Computed values

L12 Pt3Ag (Pm-3m), +2% uniaxial strain along [110], other dimensions held
functional: PET-OMat-S (machine-learned potential)
lowest optical phonon frequency at Γ (imaginary shown as negative): 101.9 cm^-1

rhombohedral In2Al3Sb5 (R3m, no. 160)
functional: PET-OMAD-S (machine-learned potential)
remark: without LO-TO splitting
highest-frequency Γ mode without LO–TO splitting: 316 cm^-1

monoclinic Zr2PbGeS6Se2 (Cm, no. 8)
functional: PET-OMat-S+D3(BJ) (machine-learned potential)
atomic volume: 23 Å³ per atom

monoclinic Sn3S2BrCl (Cm, no. 8)
functional: GGA-PBEsol
lowest optical phonon frequency at Γ (imaginary shown as negative): 48.17 cm^-1

orthorhombic AgInSb2 (Pmm2, no. 25)
functional: r²SCAN
ΔE_f: 0.2 eV per atom

monoclinic MgAgAl4 (C2/m, no. 12), (001) biaxial strain, ε_∥ = +2.4%, ε_⊥ = 0
functional: SCAN
DOS within ~0.2 eV of E_F: 0.364 states/eV per atom

Mg3HgSe2Te2 (R3m)
functional: GGA-PBEsol
elastic Debye temperature θ_D: 181.6 K

tetragonal TaAu (P4/nmm, no. 129)
functional: r²SCAN
atomic volume: 18 Å³ per atom

cubic Mg2NiPd (Fm-3m, no. 225), cell parameters taken from Mg2NiCu
functional: PET-OMat-S (machine-learned potential)
lowest optical phonon frequency at Γ (imaginary shown as negative): 136.3 cm^-1

rhombohedral Ga3NO3 (R-3m, no. 166)
functional: HISS
computed minimum direct band gap: 4.379 eV

tetragonal Zn3WN4 (I-42m, no. 121)
functional: B3PW91
computed minimum direct band gap: 3.834 eV

monoclinic MgCd2HgSSe3 (Pm, no. 6)
functional: B3PW91
atomic volume: 28 Å³ per atom